First-principles data

* atomic Br adsorbed on bare NiAl(110), coverage 1.08 per nm²: rev-vdW-DF2 shortest bond from adsorbate Br to surface Al 2.54 Å
* the reaction Ti(N(CH3)2)3(NH3)(Cp)* → Ti(HN(CH3)2)(N(CH3)2)2(NH2)(Cp)* on N/Ti-terminated TiN(100): RPBE//rev-vdW-DF2 (remark: this method puts whole depositions too far uphill) reaction energy (each species adsorbed separately) -0.17 eV
* Si–N bond cleavage by aqueous HF<sub>2</sub>⁻ in the silicon nitride cluster model Si(NH<sub>2</sub>)F<sub>2</sub>-NH<sub>2</sub>, 1 M etchant, 3 more waters treated explicitly, associative channel: ωB97M-V/SMD//B3LYP-D4 (remark: this method missed its lab check; ωB97M-V's Si-N barriers are far below those from measured etch rates) gas-phase electronic part of the Gibbs energy barrier at 25 °C -48.2 kJ/mol, continuum solvation part of the Gibbs energy barrier at 25 °C 28.7 kJ/mol, zero-point part of the Gibbs energy barrier at 25 °C 10.3 kJ/mol, thermal enthalpy part of the Gibbs energy barrier at 25 °C -0.1 kJ/mol, entropic (-TΔS) part of the Gibbs energy barrier at 25 °C 49.0 kJ/mol
* monoclinic HfO2 [P21/c], B on Hf's site, charge -1, B relaxed off the site, like an interstitial beside a vacancy, no free-carrier scattering, 1e20 defects/cm³, averaged over directions: r2SCAN + T-matrix and Boltzmann transport (remark: this method missed its lab check on dopants that give free carriers; the host's anharmonic force constants fit less well than usual) lattice thermal conductivity at 300 K (with only the defect's mass change) 12.2 W/(m K)
* AlN(10-10), with one NH2 on each top Al and one H on each top N, band of the antisymmetric N-H stretch of weakly hydrogen-bonded NH2 bonded to Al (one mode per cell) at the reacting site after the step N-H* + Hf(NMe2)4 → N-Hf(NMe2)3* + HNMe2, 0.9 nm² cell: r2SCAN+rVV10 (remark: not checked against measurements; noisy force constants; the product may have lower forms) infrared intensity (per cell, field normal to the surface) 0.2 km/mol
* amorphous InGaZnO_x (In/Ga/Zn molar ratio 5/1/3), In atom (with a share of the trapped electrons; neighbours O at 2.12, 2.14 and 2.30 Å; nearest metal Ga at 2.71 Å; 2.6 Å from the defect) at an O vacancy holding one H (charge -1; as H on metal; the missing O was bonded to 1 Ga and 2 Zn; nearest metals Zn at 2.0 Å, Zn at 2.0 Å, Ga at 2.1 Å, In at 2.6 Å and Ga at 3.3 Å): r2SCAN (remark: not checked against measurements; a learned potential made the glass; metals trap two of the electrons, and in HSE06 such forms are almost never as stable as charge +1; without the cell's charged background, about 0.2 eV higher per unit of positive charge; with the core hole its sign may differ) initial-state In 1s binding-energy shift (relative to its element's mean in the defect-free film) 0.48 eV, initial-state In 1s binding-energy shift (relative to the same atom without the defect) -0.06 eV
* Mn on Hf's site in free-standing monolayer 1T-HfSe2: r2SCAN+rVV10 (remark: not checked against measurements) formation energy when neutral (from α-Mn and hcp Hf) 2.92 eV
* amorphous Ga-Zn oxide (Ga:Zn = 1:1), O atom (neighbours Ga at 1.85 Å (which has 4 O), Ga at 1.87 Å (3 O), Ga at 2.00 Å (5 O); 2.74 Å from the defect) at an O vacancy (charge +1; the missing O was bonded to 3 Ga; nearest metals Ga at 1.6 Å, Ga at 1.9 Å, Ga at 2.7 Å, Zn at 3.2 Å and Zn at 3.2 Å): LAK on r2SCAN geometries (remark: not checked against measurements; a learned potential made the glass; this form is never the stable one in HSE06) isotropic ¹⁷O hyperfine coupling -61.1 MHz, principal ¹⁷O hyperfine value (smallest in size) -44.8 MHz, principal ¹⁷O hyperfine value (middle in size) -45.4 MHz, principal ¹⁷O hyperfine value (largest in size) -93.1 MHz
* amorphous InGaZnO4, Ga atom (bonded to 5 O; 3.94 Å from the defect) at an O vacancy holding one H (charge +1; as H on metal; the missing O was bonded to 1 Ga and 2 Zn; nearest metals Zn at 1.8 Å, Zn at 2.6 Å, Ga at 3.5 Å, Zn at 3.6 Å and Zn at 3.6 Å): r2SCAN (remark: such values missed their lab check; a learned potential made the glass; includes a lasting rearrangement of the glass) quadrupole coupling C_Q of ⁷¹Ga 13.9 MHz, field-gradient asymmetry η 0.87
* cubic BN [F-43m, #216], Al atom occupying a B lattice site, neutral, defect concentration 1 × 10²⁰ cm⁻³: r2SCAN + T-matrix and Boltzmann transport (remark: this method missed its lab check) mean phonon-defect scattering rate (3 THz) 0.097 ns⁻¹, mean phonon-defect scattering rate (4 THz) 0.34 ns⁻¹, mean phonon-defect scattering rate (6 THz) 2.5 ns⁻¹, mean phonon-defect scattering rate (8 THz) 17 ns⁻¹, mean phonon-defect scattering rate (12 THz) 230 ns⁻¹, mean phonon-defect scattering rate (16 THz) 100 ns⁻¹
* InP, Cl interstitial defect, atoms exchanged with reservoirs of the pure elements: rev-vdW-DF2 with HSE06 band edges (remark: a lower state may be missing; not checked against measurements) formation energy with Fermi level in mid gap 0.98 eV, most stable charge with Fermi level in mid gap 1 e
* gaseous SiH2(NHMe2), name: (dimethylamine)dihydridosilicon: binary-encounter-Bethe (BEB) theory on Hartree-Fock orbitals with an ωB97M-V threshold (remark: not checked against measurements) total electron-impact ionization cross section at 50 eV 12.4 Å², total electron-impact ionization cross section at 70 eV 12.7 Å², total electron-impact ionization cross section at 100 eV 12.0 Å², total electron-impact ionization cross section at 200 eV 9.16 Å², total electron-impact ionization cross section at 500 eV 5.23 Å², total electron-impact ionization cross section at 1000 eV 3.14 Å²